Calculated properties

Task: estimate the r2SCAN result for BiLiO6Sc2 (R3, rhombohedral) (external pressure of 8 GPa).
Answer: mean atomic volume 11.4 A^3/atom

Q: What does PBEsol give for tetragonal manganese mononitride (+2.4% biaxial (001) strain at constant perpendicular cell length)?
A: The DOS near EF (about ±0.4 eV) is 0.470 states/eV per atom, the max. Γ phonon freq. (computed cell) is 522.4 cm-1, the maximum atom-resolved spin moment is 2.900 μ_B, the strain energy per atom is 16.14 meV atom⁻¹ and the average in-plane stress (tensile positive) is 11.86 GPa.
Measurements on unstrained MnN (θ, tetragonally distorted rocksalt, I4/mmm) find an ordered moment of 3.3 μB (for Mn, 298 K, neutron powder diffraction).